- 4H-carborundum, S substitutional on C, 4H phase, 1×10²⁰ cm⁻³ defects on C h sites, charge state +2, without free-carrier scattering, orientationally averaged: HSE06 (partly with r²SCAN force constants) + T-matrix and Boltzmann transport (remark: the same calculation in r2SCAN missed its lab check on dopants that give free carriers) lattice thermal conductivity at 300 K (with only the defect's mass change) 372 W/(m K)
- Ti(NH2)Cl3* dissociation into TiCl3* and NH2* on the N/Ti-terminated TiN(100) surface: rev-vdW-DF2 (remark: this method missed its lab check) activation barrier from the adsorbed reactant 1.78 eV
- Hf2 Zn1 [I4/mmm], cell and coordinates from the r²SCAN meta-GGA: r²SCAN + SOC + Boltzmann transport with a constant mean free path (remark: not checked against measurements) transverse orbital magnetoresistance Δρ/ρ (averaged over three axes, with field times mean free path at 100 T nm) 0.68 %, transverse orbital magnetoresistance Δρ/ρ (averaged over three axes, with field times mean free path at 1000 T nm) 31 %, longitudinal orbital magnetoresistance Δρ/ρ (averaged over three axes, with field times mean free path at 100 T nm) 0.37 %, longitudinal orbital magnetoresistance Δρ/ρ (averaged over three axes, with field times mean free path at 1000 T nm) 17 %
- H at an interstitial site in low-density amorphous InGaZnO4, ρ = 5.24 g cm⁻³, electron chemical potential at the CBM, 29 sampled sites that can bind excess electrons: HSE06 (relaxed in HSE06) (remark: a learned potential made the glass) share of sites whose stable charge is +1 93 %, share of sites whose stable charge is -1 7 %
- wurtzite GaN with Sc on 33.3% of the cation sites, (0001) film at +3% biaxial strain, one quasi-random Ga32Sc16N48 cell: r2SCAN (remark: not checked against measurements) longitudinal sound speed along c at open circuit 6.75 km/s
- gaseous VCl3I⁺, cation of: trichloroiodovanadium: ωB97M-V//ωB97X-D3(BJ) ground-state spin multiplicity 1
- fully strained Al0.25Ga0.75N epilayer on GaN(0001), mean line of the regular Ga atoms inside the GaN in a stack: PBEsol ΔSCF on HSE06 geometries (remark: one small model of the interface; the alloy is an ordered stand-in) difference of the Ga 2p binding energy from that of gaseous GaCl3 (the solid's counted from the valence band maximum of GaN, and the gas's from the vacuum level) -10.24 eV
- clean (0001) facet of Ru, reaction Ti(NMe2)4 → Ti(NMe2)3* + NMe2* (Ti(NMe2)4 = tetrakis(dimethylamido)titanium) at a full inhibitor layer of bis(dimethylamino)dimethylsilane (bound by SiMe2(NMe2)2 → SiC6H17N2* + ½ H2; 1.9 per nm²), less one molecule per cell,, 1.57 nm² periodic slab, gas held at 10 Pa: transition-state theory on optB88-vdW//r²SCAN+rVV10 (remark: not checked against measurements; from a constrained structure, not a true saddle; the inhibitors move aside, over an unknown barrier; the top may be a constrained point on the way into the layer; with estimated vibrations) log10 of the rate constant of the reaction from the adsorbed state in s⁻¹ (250 °C) -1.3
- ruthenium monoaluminide [Pm-3m], P at an interstitial site, P absorbed from P2 gas into its preferred site, coordinated to 2 Al and 4 Ru: PBEsol on rescaled r²SCAN geometries (remark: not checked against measurements) solution energy (without zero-point energy) 1.62 eV, solution energy (with zero-point energy from r2SCAN) 1.69 eV
- Ti_W at the (112)[1-10] symmetric tilt grain boundary in C11b WSi2, one solute per 0.82 nm² of boundary area: RPBE (remark: not checked against measurements) segregation energy from a substitutional site in bulk WSi2 (negative if bound) (most stable site) -0.74 eV
- m-HfO2(-111) with surface chlorine in both bridging (6.9 nm⁻²) and terminal (2.3 nm⁻²) positions, HfCl4 adsorbed, 1.31 nm² periodic slab, gas held at 10 Pa: transition-state theory on rev-vdW-DF2//r²SCAN+rVV10 (remark: not checked against measurements; includes the strain of a crowded layer) log10 of the equilibrium fractional coverage by the intact molecule, ignoring reactions (250 °C) -9.0
- gaseous TeCl3, name: tellurium trichloride: ωB97M-V//ωB97X-D3(BJ) adiabatic electron affinity 3.80 eV
- reaction Ni(iPr-amd)* → Ni* + iPr-amd* on Ni-terminated δ-Ni2Si(100) (axes b < a < c), iPr-amd: N,N'-diisopropylacetamidinate: optB88-vdW//rev-vdW-DF2 (remark: this method puts whole depositions too far uphill) reaction energy (each species adsorbed separately) -0.04 eV
- adsorbed Al(N(CH3)2)3Cl on the Al–Co-terminated (110) surface of CoAl: r²SCAN+rVV10//rev-vdW-DF2 (remark: the same calculation in rev-vdW-DF2 missed its lab check; the slab's lower magnetic state isn't used) formation energy (against Al(s), CH4(g), NH3(g), HCl(g) and H2(g)) 1.75 eV
- amorphous In-Ga oxide (In:Ga = 1:1), H atom (neighbours Ga at 1.61 Å (which has 3 O), Ga at 2.00 Å (5 O); nearest O at 2.53 and 2.54 Å) at an O vacancy holding one H (charge 0; as H on metal; the missing O was bonded to 3 Ga; nearest metals Ga at 1.8 Å, In at 2.0 Å, Ga at 2.7 Å, Ga at 3.3 Å and Ga at 3.4 Å): r2SCAN (remark: a learned potential made the glass; this form is never the stable one in HSE06) net s spin on the atom (in its PAW sphere) 0.010 electrons
- NH3* + I* -> NH2* + HI* on Mo (321): r²SCAN+rVV10//rev-vdW-DF2 (remark: not checked against measurements) reaction energy (each species adsorbed separately) 1.28 eV